According to PBEsol ΔSCF on r2SCAN+rVV10 geometries, a surface Si atom (bonded to 3 Si, and to Cl of the adsorbate; 1.5 Å below the adsorbate-free surface's top heavy atom) beside reacted BCl3 (split into BCl2F (with F from the slab, with no bond to the surface) and Cl (on Si)) on Si(100)-(2×1), with one F on each dimer atom (coverage 0.85 per nm²) (remark: its lab check passed, but had no case like this; other products may be lower) has a Si 2p3/2 core-level binding energy (CLBE, from the surface's pre-adsorption vacuum level, aligned to one measured peak) of 106.41 eV and a binding energy offset of the silicon 2p3/2 photoemission peak from the substrate's own peak of 0.78 eV. At the r2SCAN ΔSCF on r2SCAN+rVV10 geometries level, a Si atom (in Cl4Si2; bonded to 3 Cl and Si) of the adsorbed product of the step O-H* + O-Si(SiCl3)Cl2* → (O)2Si(SiCl3)Cl* + HCl (earlier: Si2Cl6 binds at O-H and loses Cl as HCl; SiCl3 = trichlorosilyl) on amorphous SiO2 with 4.1 OH groups/nm² (coverage 0.69 × 10¹⁴ cm⁻²) (remark: its lab check passed, but had no case like this; one small patch, and a learned potential made the glass; the surface is metastable, as it has a lower form; the product may have lower forms) shows a Si 2p3/2 core-level binding energy (CLBE, from the surface's pre-adsorption vacuum level, aligned to one measured peak) of 108.43 eV, a binding energy offset of the silicon 2p3/2 photoemission peak from the substrate's own peak of -0.43 eV, a Si 2p3/2 core-level shift excluding final-state screening, relative to the same line of the substrate of 0.26 eV and a relaxation contribution to the Si 2p3/2 chemical shift with respect to the substrate peak of -0.69 eV.